{"compound": "InGaF6", "space_group": "R-3", "system": "(11-20) surface, 12.9 Å film", "method": "PET-MAD-S 1.6 (machine-learned potential)", "specific surface energy [J/m2]": 0.84}
{"compound": "Sc2ZnN", "space_group": "Cmcm, No. 63", "system": "(110) facet, 9.3 Å slab", "method": "GAM", "remark": "doubtful: it includes the strain energy of another functional's geometry", "specific surface energy [J/m2]": 1.74}
{"compound": "IrSbTe", "space_group": "P213, No. 198", "system": "(001) facet, 6.4 Å slab", "method": "DFT (PBEsol)", "specific surface energy [J/m2]": 1.09}
{"compound": "CaNi2In2", "space_group": "I4/mmm", "system": "(100) surface, 6.5 Å film", "method": "hybrid DFT (HSE06)", "remark": "doubtful: it includes the strain energy of another functional's geometry", "specific surface energy [J/m2]": 0.91}
{"compound": "BaCa4Te5", "space_group": "C2/m, No. 12", "system": "(110) facet, 8.6 Å slab", "method": "hybrid DFT (HSE06)", "specific surface energy [J/m2]": 0.66}
{"compound": "VPt5Ni6", "space_group": "Immm, No. 71", "system": "(001) facet, 16.9 Å slab", "method": "DFT (PBEsol)", "specific surface energy [J/m2]": 2.25}
{"compound": "Mg2PdSn2", "space_group": "I41/amd, No. 141", "system": "(101) facet, 9.1 Å slab", "method": "MACE-MPA-0 (machine-learned potential)", "specific surface energy [J/m2]": 0.65}
{"compound": "MgSc2Se", "space_group": "R-3m, No. 166", "system": "(11-20) facet, 5.4 Å slab", "method": "hybrid DFT (HSE06)", "remark": "doubtful: it includes the strain energy of another functional's geometry", "specific surface energy [J/m2]": 1.02}